Simulation summary

crystal	case	method	remark	result
densified glassy SiO2	one Xe atom, single-cell bottleneck in a ring containing 7 silicon and 7 oxygen atoms, center-to-nearest-atom distance 1.89 Å in the pristine glass, closest approach 2.73 Å between Xe and O, evaluated at the transition state	r²SCAN+rVV10	the glass is a bond-switching model	harmonic wavenumber ν̃ of the highest-frequency guest mode in a rigid glass matrix 190 cm⁻¹; 2nd highest harmonic frequency of the guest (host atoms fixed) 150 cm⁻¹
methyl-terminated OSG (SiCOH) with Me/Si ≈ 0.67 (Si27C18O45H54 cell)	one Cl2 molecule, at rest in the deepest energy well of a single cell, centered 2.87 Å from the closest atom of the undisturbed matrix, with a closest contact of 2.72 Å between Cl and O	r²SCAN+rVV10	the glass is a bond-switching model; for the intact gas, which may also react with the glass	harmonic wavenumber ν̃ of the highest-frequency guest mode in a rigid glass matrix 520 cm⁻¹; 2nd highest harmonic frequency of the guest (host atoms fixed) 100 cm⁻¹; 3rd highest guest harmonic frequency in the frozen-host approximation 90 cm⁻¹; rigid-host harmonic frequency ω of guest mode 4 (in descending order of frequency) 60 cm⁻¹; rigid-host harmonic frequency ω of guest mode 5 (in descending order of frequency) 40 cm⁻¹; rigid-host harmonic frequency ω of guest mode 6 (in descending order of frequency) 30 cm⁻¹
amorphous SiOCN with 11 at.% H (Si40O40N18C10H14 model)	one H2 molecule, guest stationary in the most stable position of one cell, its centre 2.55 Å from the nearest atom of the empty glass, nearest guest–host pair H–H at 2.40 Å	r²SCAN+rVV10	the glass is a bond-switching model	harmonic wavenumber ν̃ of the highest-frequency guest mode in a rigid glass matrix 4330 cm⁻¹; 2nd highest harmonic frequency of the guest (host atoms fixed) 270 cm⁻¹; 3rd highest guest harmonic frequency in the frozen-host approximation 250 cm⁻¹; rigid-host harmonic frequency ω of guest mode 4 (in descending order of frequency) 150 cm⁻¹; rigid-host harmonic frequency ω of guest mode 5 (in descending order of frequency) 120 cm⁻¹
hydrogenated amorphous carbon (a-C:H, 36 at.% H, C96H54 cell)	one NH3 molecule, transition state with a closest contact of 1.65 Å between two H atoms, at the bottleneck of one cell, centered 1.77 Å from the nearest atom of the glass before insertion	r²SCAN+rVV10	the glass is a bond-switching model; for the intact gas, which may also react with the glass	rigid-host harmonic frequency ω of guest mode 7 (in descending order of frequency) 550 cm⁻¹; rigid-host harmonic frequency ω of guest mode 8 (in descending order of frequency) 520 cm⁻¹; rigid-host harmonic frequency ω of guest mode 9 (in descending order of frequency) 350 cm⁻¹; rigid-host harmonic frequency ω of guest mode 10 (in descending order of frequency) 320 cm⁻¹; rigid-host harmonic frequency ω of guest mode 11 (in descending order of frequency) 190 cm⁻¹